At the MACE-MPA-0+D3(BJ) (machine-learned potential) level, ZnSiO3 (zinc metasilicate) (C2/m) shows a formation enthalpy of -2.21 eV/atom. In experiments on ZnSiO3 (phase not stated), the formation enthalpy is -1262 kJ/mol, or -2.616 eV/atom.

At the r2SCAN+D3(BJ) level, WMo3S8 (Pmm2) shows a formation enthalpy of -1.04 eV/atom.